DFT results

Sn₅Si₃ [P4̄3m]; MACE-MPA-0 (machine-learned potential); mean atomic volume 29.1 Å³/atom
BiSbSe₃ [P2₁/m]; PBE+D3(BJ); mass density 6.897 g/cm^3; average nearest-neighbour interatomic distance 2.820 angstrom; lattice constant a 7.085 angstrom; lattice constant b 4.083 angstrom; cell parameter along the c axis 9.734 angstrom; ∠(a, c) of the conventional cell 103.9 deg
cubic BaTiO₃ [Pm3̄m]; HSE06; computed VBM–CBM gap 3.15 eV; vs experimental value: band gap = 3.41 eV (thermal gap from high-temperature equilibrium conductivity (above 600 C), conductivity minimum vs PO2)
PbTiO₂Te [Pmm2]; SevenNet-l3i5 (machine-learned potential); mean atomic volume 21.6 Å³/atom
fcc Ni, -0.5% biaxial strain in the (111) plane; PBEsol; net magnetic moment μ 0.61 μ_B/atom; vs experimental value: unstrained Ni (Fm-3m): saturation moment per atom = 0.616 μB (near 0 K)
Cd₂MgF₆ [P3̄m1]; LDA; mean atomic volume 11.6 Å³/atom
Ba2TiVS6 [P-3m1], +1% biaxial strain in the (0001) plane; PBE; lattice strain perpendicular to the (0001) planes -0.335 %
TiP-type ZrAs, started as P63/mmc; PBE; density of states within about 0.2 eV of the Fermi energy 0.326 states/eV per atom
GeSi₂O₆ [C222], -1.5% biaxial strain in the (001) plane, other dimensions held; PBEsol; me* 0.70 m0
ZnSiN₂ [R3m]; revTPSS; hole effective mass (harmonic mean over directions) 0.576 m0
Zn2NCl, sheet; LAK (remark: doubtful); electron affinity χ 3.31 eV
Rb₂KNbO₈ [I4̄2m]; HSE06@PBE; computed lowest direct bandgap 5.334 eV
WMoCo₆ [P6̄m2], at 20 GPa; PBE; lattice constant a 4.993 angstrom; cell parameter along the c axis 4.003 angstrom; mass density 12.17 g/cm^3; average nearest-neighbour interatomic distance 2.440 angstrom
Sc2GaN3 [P-3m1], on the lattice of Sc2AlN3; WC; me* 0.38 m0
EuBiO₂Cl [Cmcm]; PBE+U; net magnetic moment μ 1.40 μ_B/atom
corundum V₂O₃, at 2 GPa; PBE; net magnetic moment μ 0.45 μ_B/atom
SnSi3 [Fmm2], +0.75% biaxial strain in the (010) plane; PBE; mean atomic volume 25.5 Å³/atom
Re₂Co₄TlGa [R3̄m]; WC (remark: not the ground state); net magnetic moment μ 0.42 μ_B/atom
EuSrHfZrO₆ [F4̄3m]; PBE; mean atomic volume 14.3 Å³/atom
TaMo₂ [I4/mmm]; PBEsol; formation energy from the elements -0.17 eV per atom
CoAuCu2Sn4 [P3m1]; LDA (remark: doubtful: it includes the strain energy of another functional's geometry); formation energy from the elements -0.10 eV per atom
Cu₂ScAlO₄ [C2/m]; PBE; computed lowest direct bandgap 1.954 eV
Y₂TlGaO₆ [R3]; PBE0; computed lowest direct bandgap 3.776 eV
SnSi₅C₆ [P3m1], at 4.5 GPa; PBEsol; lattice constant a 3.135 angstrom; cell parameter along the c axis 15.47 angstrom; mass density 4.177 g/cm^3; average nearest-neighbour interatomic distance 1.884 angstrom; shortest bond length from C to its first coordination sphere 1.829 angstrom; distance from carbon to the furthest atom in its first coordination sphere 2.036 angstrom
LaYOsMg [F4̄3m]; PBEsol; mass density 8.035 g/cm^3; average nearest-neighbour interatomic distance 3.096 angstrom; lattice constant a 7.151 angstrom; mean La-site bond distance (CN = 8) 3.096 angstrom
GaAlBAs₃ [P3m1]; PET-MAD-S 1.6 (machine-learned potential); polycrystalline shear modulus in the Voigt-Reuss-Hill approximation 53.54 GPa; Young's modulus (Voigt–Reuss–Hill average) 131.6 GPa; elastic modulus C11 149.0 GPa; elastic modulus C12 46.30 GPa; elastic modulus C13 33.33 GPa; elastic modulus C33 208.0 GPa
GeBiSb₃S₇ [P3m1]; rev-vdW-DF2; me* 0.21 m0
Ag₅NiSn₂ [Pm], +0.5% biaxial strain in the (100) plane; PBEsol; mean atomic volume 17.2 Å³/atom
Be₁₂Zr [I4/mmm]; PET-OMAD-S (machine-learned potential); mean atomic volume 9.0 Å³/atom
Si₂GeN₄ [P2₁/m]; PET-OMat-S (machine-learned potential); mean atomic volume 11.3 Å³/atom
Hf₂NbMoN₄ [P6̄m2], +1% biaxial strain in the (0001) plane; PET-OMAD-S (machine-learned potential); E_strain 3.110 meV atom⁻¹; direction-averaged in-plane stress σip (positive for tension) 4.623 GPa
Al3GaSb2As2 [Fmm2], +1.6% biaxial strain in the (001) plane, other dimensions held; PBE; average nearest-neighbour interatomic distance 2.587 angstrom; shortest bond length from As to its first coordination sphere 2.553 angstrom; distance from arsenic to the furthest atom in its first coordination sphere 2.578 angstrom